Simulation summary

hybrid DFT (HSE06) run on N on O's site near the interface of amorphous Al2O3 on amorphous InGaZn4O7, 6.4 Å into the amorphous InGaZn4O7 from interface 1, at a site bonded to 1 Ga + 1 In + 2 Zn (remark: one site in one model; shallow levels aren't counted; a nearby site is lower; a lower state of another sort isn't counted; includes a wider rearrangement of the stack; a more oxidized form may be more stable) finished: stable charge with the Fermi level at the VBM of amorphous InGaZn4O7 = 5 e, stable charge with the Fermi level at the CBM of amorphous InGaZn4O7 = -1 e